DFT results

We ran B3LYP-D4/C-PCM with 12 explicit outer waters on aqueous [In(NH3)6]³⁺ (octahedral, singlet) and found that its mean bond length from In to ammonia is 2.285 Å, its number of hydrogen bonds donated to the outer waters is 7 and its number of hydrogen bonds accepted from the outer waters is 0.00.
When an O atom (bonded to 2 In and 1 Ga; 2.86 Å from the defect) at an O vacancy (charge +2; the missing O was bonded to 3 In and 1 Ga; nearest metals In at 2.2 Å, In at 2.3 Å, In at 2.4 Å, Ga at 2.4 Å and In at 3.1 Å) in amorphous indium gallium zinc oxide with an atomic ratio of In:Ga:Zn = 4:1:1 is calculated with DFT-r2SCAN (remark: not checked against measurements; a learned potential made the glass; without the cell's charged background, about 0.2 eV higher per unit of positive charge; with the core hole its sign may differ), the initial-state O 1s binding-energy shift (relative to its element's mean in the defect-free film) is 0.56 eV and the initial-state O 1s binding-energy shift (relative to the same atom without the defect) is 0.39 eV.
We ran ωB97M-V//ωB97X-D3(BJ) on the dissociative attachment of a free electron to ZrF(OH)3 (gas phase, products Zr(OH)3⁻ and F) (remark: not checked against measurements) and found that its thermochemical threshold energy at 0 K is 6.47 eV.
When the gas-phase dissociation ZrCp2Me2⁺ → ZrCp2Me⁺ + CH3 is calculated with ωB97M-V//ωB97X-D3(BJ) (remark: not checked against measurements), the dissociation energy at 0 K is 0.65 eV.
We ran DFT-r2SCAN on the oxygen self-interstitial in monoclinic HfO2 (net magnetization 0 μB (q = +2), 1 μB (q = +1)) (remark: one charge would lose its carrier to a band; from an extrapolated curve; such values missed their lab check) and found that its relaxation energy (charge +2, from the geometry of charge +1) is 0.80 eV and its Huang Rhys factor (charge +2, from the geometry of charge +1) is 17.
When D0c AlPt3 (r2SCAN-relaxed structure) is calculated with HSE06 + Boltzmann transport with a constant mean free path (remark: the same calculation in r2SCAN missed its lab check; the lattice has imaginary phonons at 295 K in one or more functionals; the mean Hall coefficient's sign depends on the scattering that is assumed), the ordinary weak-field Hall coefficient at 295 K (negative if electron-like) (field along a) is -0.193 ×10⁻¹⁰ m³/C, the ordinary weak-field Hall coefficient at 295 K (negative if electron-like) (field along c) is 0.254 ×10⁻¹⁰ m³/C and the ordinary weak-field Hall coefficient at 295 K (negative if electron-like) (averaged over directions) is -0.044 ×10⁻¹⁰ m³/C.
When Ti(NMe2)4 adsorbed on 4H-SiC(0001), with one H on each top Si atom (coverage 1.02 per nm², intact) is calculated with HSE06-D3//r2SCAN+rVV10 (remark: not checked against measurements), the adsorption energy (negative if bound) is -0.73 eV.
When the gas-phase dissociation ReOF → ReF + O is calculated with r2SCAN-D4//ωB97X-D3(BJ) (remark: not checked against measurements; a ground state's spin is unsure), the bond dissociation energy at 0 K is 7.16 eV.